Calculated properties

HSE06 hybrid DFT predicts that a substitutional Au impurity at the Si site in 3C-SiC [#216] (3C polytype, charge -1, spin 1, about C3v symmetry, nucleus: Si with 4 C at 1.83 to 1.89 Å, 3.16 Å from the atom with the most spin, mean of 3 alike) (remark: the ground state is unsure; the isotropic part lacks core polarization) has an isotropic ²⁹Si hyperfine coupling a of 8.58 MHz and an axial ²⁹Si hyperfine coupling b (A∥ = a + 2b) of 0.19 MHz.